MoTaSeTe$_{3}$ (space group No. 156) | HSE06 | density of states within about 0.4 eV of the Fermi level 0.182 states/eV per atom | spin polarisation near the Fermi level -24.96 % | largest spin moment on one atom 0.555 μB
MnCoLiAu$_{6}$ (space group No. 8) | r²SCAN | volume 16 Å³/atom
Ir$_{3}$Co$_{4}$Rh (space group No. 99) | r²SCAN (remark: doubtful) | formation energy 0.0 eV/atom
Ni$_{3}$S (space group No. 12), [010], [100] shear strain component = +3.6% | PBEsol+DMFT | largest lasting moment of a d shell in the paramagnet 0.185 μB | largest instantaneous moment of a d shell 1.024 μB | mass enhancement of the quasiparticles 1.711
Ga$_{2}$Al$_{2}$N$_{3}$P (space group No. 160) | HSE06 | density of states within about 0.2 eV of the Fermi level 0.054 states/eV per atom
Bi$_{4}$SSe$_{5}$ (space group No. 12) | r²SCAN | mean electron effective mass 0.19 m_e
La$_{4}$AgAuGa$_{4}$ (space group No. 8) | PET-OMAD-S (machine-learned potential) | bulk modulus 62 GPa
TaAu$_{2}$ (space group No. 71) | PET-OMat-S (machine-learned potential) | volume 17 Å³/atom
Sr$_{2}$YScAu$_{4}$Zn$_{4}$ (space group No. 12) | PET-OMat-S (machine-learned potential) | volume 23 Å³/atom
Li$_{8}$Si (space group No. 139) | OFR2 | formation energy -0.1 eV/atom
AgHg$_{2}$InSe$_{2}$S$_{2}$ (space group No. 1) | PET-OMat-S (machine-learned potential) | formation energy -0.3 eV/atom
Rb$_{3}$PoF (space group No. 221) | r²SCAN | bulk modulus 19 GPa
Pt$_{7}$Ag$_{4}$ (space group No. 12) | SevenNet-l3i5 (machine-learned potential) | lowest optical phonon at the zone centre (negative if imaginary) 47.01 cm⁻¹
HfPdAu (space group No. 107) | PBEsol | volume 17 Å³/atom
TiTe$_{3}$ (space group No. 123), in the SnTe$_{3}$ lattice | r²SCAN+SOC | density of states within about 0.2 eV of the Fermi level 0.603 states/eV per atom | largest spin moment on one atom 1.677 μB | largest orbital moment on one atom, in size 0.011 μB
HfSn$_{2}$Se$_{3}$S$_{3}$ (space group No. 146) | PBEsol0 | calculated smallest direct gap 2.193 eV